DFT results

At the a dielectric-dependent hybrid + SOC level, KTa0.25Nb0.75O3/SrTiO3 on SrTiO3(001) (remark: this method failed a lab check: barrier for electrons) shows a conduction band offset (SrTiO3 relative to KTa0.25Nb0.75O3) of 0.634 eV.
At the r²SCAN+rVV10 with HSE06 band edges level, a V8N(100) contact to IrAs3(100) (remark: this method failed a lab check: a barrier's change between two metals on one substrate) shows an n-type Schottky barrier height of 0.706 eV and a p-type Schottky barrier height of 0.0221 eV.